rock-salt LaTe in Fm-3m, r2SCAN structure | r2SCAN + SOC (remark: without dispersion, so weakly bound layers or chains may lie too far apart) | mean Fermi velocity 7.13 ×10⁵ m/s
tantalum at the coincidence-lattice interface of ruthenium (0001) with the nitrogen-terminated (111) face of TiN, 1 solute per 1.01 nm², 16:13 surface unit cell match, twist angle 13.9°, TiN strain 0.3% and 0.3% | r2SCAN (remark: not checked against measurements; an idealized interface, with no sites tried inside the TiN) | free-surface segregation energy from a substitutional site in bulk Ru (negative if bound) (solute on the Ru fracture surface) -0.49 eV
wz-Al₀.₇₅Sc₀.₂₅N with a cation-site Ga concentration of 33.3%, fully relaxed, one Al₂₀Ga₁₆Sc₁₂N₄₈ SQS, lowest unconstrained polarization switching pathway found for 48 f.u. | LDA (remark: not checked against measurements) | switching barrier 82.6 meV per formula unit
hydroxylated monoclinic HfO₂ (1̄11) facet with 2.3 terminal OH and 2.3 μ-OH groups per nm², Hf atom (bonded to O and 11 C, and to O of the surface) of intact adsorbed Hf(MeCp)2Me(OMe), surface concentration Γ = 0.76 nm⁻² | PBEsol ΔSCF on r2SCAN+rVV10 geometries (remark: its lab check passed, but had no case like this; less sure for a transition metal in a compound) | core-level Hf 4f7/2 binding-energy shift (relative to the substrate's own line) -0.18 eV
a-InZnO (In:Zn = 2:1), O atom (of a hydroxyl; neighbours Zn at 2.04 Å (which has 4 O), In at 2.21 Å (6 O), In at 2.27 Å (5 O); H at 0.981 Å; 0.98 Å from the defect) at interstitial H (charge +1; as a hydroxyl; nearest metals Zn at 2.4 Å, Zn at 2.5 Å, In at 2.6 Å, In at 2.7 Å and In at 2.9 Å) | HSE06 on r2SCAN geometries (remark: such values missed their lab check; a learned potential made the glass) | quadrupole coupling C_Q of ¹⁷O -5.33 MHz | field-gradient asymmetry η 0.09
wurtzite BeO in P6₃mc, Cl diffusing interstitially, path: the lowest for long-range travel, charge -1 | HSE06 (remark: not checked against measurements) | migration barrier 2.03 eV
gas-phase bond fission of Ge(O)H₂ yielding GeH₂ + O | CCSD(T)//ωB97X-D3(BJ) (remark: not checked against measurements) | bond dissociation energy at 0 K 4.63 eV
Si0.5Ge0.5(100), with OH on each dimer's Si and H on its Ge, on alternate sides of the row, etch step (*Ge)(*GeH)(*Si)Si(OH) + HF(g) + H2O(g) → (*Ge)(*GeH)(*Si)SiF + H2O(g) + H2O(g) (HF replacing OH, with H2O as the proton's relay), at the Si that starts bonded to O at 1.66, Si at 2.36, Ge at 2.40 and Ge at 2.47 Å, whose 1.66 Å bond breaks, 1.22 nm² cell | r2SCAN+rVV10 (remark: one random arrangement of the alloy; the saddle covers only part of the step) | Si-F distance at the transition state (a bond that the reaction forms) 1.73 Å | O-H distance at the transition state (a bond that the reaction forms, shorter of two) 0.99 Å | O-H distance at the transition state (a bond that the reaction forms, longer of two) 1.42 Å | F-H distance at the transition state (a bond that the reaction breaks) 1.87 Å | O-H distance at the transition state (a bond that the reaction breaks) 1.08 Å | Si-O distance at the transition state (a bond that the reaction breaks) 1.75 Å
low quartz (SiO₂), Cu_Si, charge -2, spin 1/2, about C2 symmetry, nucleus: Cu with 4 O at 1.87 to 1.93 Å, part of the defect and with the most spin | DD-PBE0 on HSE06 geometries | net spin on the atom (in its Voronoi cell) 0.880 electrons
CH3CH(CH3)OH adsorbed on Rh(111) | optB88-vdW//rev-vdW-DF2 (remark: the same calculation in rev-vdW-DF2 missed its lab check) | adsorption energy (negative if bound) -0.90 eV | formation energy (against CH4(g), H2O(g) and H2(g)) 1.22 eV
bare InP(110), surface In atom (bonded to 3 P, and to O of the adsorbate; 2.3 Å below the adsorbate-free surface's top heavy atom; one of 2 alike) beside reacted O3 (split into 3 × O (on In and P)), coverage 0.68 per nm² | HSE06 ΔSCF on r2SCAN+rVV10 geometries (remark: its lab check passed, but had no case like this; its calibration, in a metal, may not carry over; other products may be lower) | core-level In 3d5/2 binding energy (from the vacuum level of the adsorbate-free surface, calibrated to one measured line) 449.24 eV
HfCl₄ adsorbed on germanium (100)-(2×1) terminated with one H per dimer atom, adsorbed as the whole molecule, 0.78 per square nanometre | ωB97M-V//r2SCAN+rVV10 (remark: not checked against measurements) | adsorption energy (negative if bound) -0.68 eV
4H-SiC in P63mc, B on C's site, 4H polytype, charge 0, spin 1/2, on the quasi-cubic site of C, about C1 symmetry, nucleus: C with 4 Si at 1.87 to 1.90 Å, 3.15 Å from the atom with the most spin | HSE06 | principal ¹³C hyperfine value (smallest in size) -0.21 MHz | principal ¹³C hyperfine value (middle in size) -0.62 MHz | principal ¹³C hyperfine value (largest in size) 7.90 MHz | core-polarization part of the isotropic ¹³C hyperfine coupling -2.87 MHz
MeSH adsorbed on β-Si3N4(0001) with 6.0 F and 6.0 NH per nm², adsorbed as the whole molecule, 0.67 per square nanometre | r2SCAN+rVV10 (remark: not checked against measurements) | adsorption energy (negative if bound) -0.45 eV
the gas-phase ligand exchange Mo(CH2CHCH2)Cp(CO)2 + Zn(C2H5)2 → Mo(C2H5)Cp(CO)2 + Zn(CH2CHCH2)(C2H5) | ωB97M-V//ωB97X-D3(BJ) (remark: not checked against measurements) | reaction enthalpy at 298 K 97.1 kJ/mol | Gibbs energy of reaction at 100 °C and 1 bar 89.3 kJ/mol | Gibbs energy of reaction at 200 °C and 1 bar 87.3 kJ/mol | Gibbs energy of reaction at 300 °C and 1 bar 85.3 kJ/mol | Gibbs energy of reaction at 400 °C and 1 bar 83.4 kJ/mol
porous OSG low-k dielectric (SiCOH) with Si:CH3 = 3:2 (represented by Si₂₇C₁₈O₄₅H₅₄), reaction Si-O + HF → Si-F + H-O of one molecule with one Si-O bond, attack at the Si of one SiO3C1 unit, 1.63 Å bond taken as typical, leaving O shared by 2 Si with a bridging angle of 133° | transition-state theory on r2SCAN+rVV10 (remark: not checked against measurements; the glass is a bond-switching model; no tunnelling or back reaction) | log10 of the prefactor in s⁻¹ (including the zero-point term, 900 °C) 12.3
Ru(0001)-(2×2) with 0.25 ML of O in hcp sites, Cl atom (in a molecule with no bond to the surface; bonded to 2 F) of intact adsorbed ClF3, surface concentration Γ = 0.99 nm⁻² | r2SCAN ΔSCF on r2SCAN+rVV10 geometries (remark: not checked against measurements; partly dissociated, with a bond stretched by over 18%; at best metastable, as a reacted form is lower) | initial-state part of the Cl 2p3/2 shift (relative to Cl bonded to 3 F in gaseous ClF3, after adding the adsorbate-free surface's work function) -0.94 eV
Si, Cᵢ–C_Si, charge -1, spin 1/2, about C2v symmetry, nucleus: Si with 4 Si at 2.34 to 2.36 Å, 5.49 Å from the atom with the most spin, mean of 4 alike | r2SCAN on HSE06 geometries | net spin on the atom (in its Voronoi cell) 0.009 electrons
Ruddlesden-Popper Ba2ZrO4, (001) film at 0% biaxial strain, space group P42/ncm, the ideal Ruddlesden-Popper cell's axes a ≤ b, single domain at 0 K and fixed strain | PBEsol (remark: not checked against measurements; functionals give different space groups) | permittivity between fields of ±1 MV/cm (normal to the film) 20.9 | polarization induced by 1 MV/cm (normal to the film) 1.76 μC/cm² | energy density stored at 1 MV/cm (normal to the film) 0.89 J/cm³
Si(nPr)Cl3 adsorbed on bare Cu2O(111), coverage 0.81 per nm², reacted: split into SiC3H7Cl2 (on Cu and O) and Cl (on Cu), 1 Si-Cl bond opened | rev-vdW-DF2//r2SCAN+rVV10 (remark: not checked against measurements; other products may be lower) | reactive adsorption energy from the gas (negative if exothermic) -2.13 eV
a-GaZnO (Ga:Zn = 1:1), O atom (bonded to 3 Ga at 1.85 to 1.89 Å) (the higher in coupling of 2 such), defect-free, melt-quenched sample 1 | LAK on r2SCAN geometries (remark: such values missed their lab check; a learned potential made the glass) | quadrupole coupling C_Q of ¹⁷O 5.44 MHz
Zr2Si in I4/mcm, 0.2 at.% excess Si | PBEsol + dilute-defect thermodynamics (remark: the same calculation in r2SCAN missed its lab check on diffusion in compounds) | effective activation energy at 300 °C of diffusion by the Zr vacancy, formation plus migration (in the basal plane) 4.71 eV
anion dissociation (GaHBr₂⁻ → GaHBr⁻ + Br, gas phase) | ωB97M-V//ωB97X-D3(BJ) (remark: not checked against measurements) | dissociation energy at 0 K 2.96 eV
Mn-doped, O-deficient tetragonal ZrO₂ (P42/nmc) with Mn on 6.25% of cation sites and compensating vacancies on 3.12% of O sites, σ = 0, single SQS configuration, Zr₃₀Mn₂O₆₂ | PBEsol (remark: the same calculation in r2SCAN+rVV10 missed its lab check) | mean static permittivity (at fixed strain) 44.8 | lowest principal static permittivity (at fixed strain) 22.3 | middle principal static permittivity (at fixed strain) 53.0 | highest principal static permittivity (at fixed strain) 59.1